{"compound": "Ni6GaSb", "space_group": "P4/mmm", "method": "r2SCAN meta-GGA", "elastic constant (C11) [GPa]": 281, "elastic constant (C12) [GPa]": 158, "elastic constant (C13) [GPa]": 153, "elastic constant (C33) [GPa]": 274, "elastic constant (C44) [GPa]": 112, "elastic constant (C66) [GPa]": 108}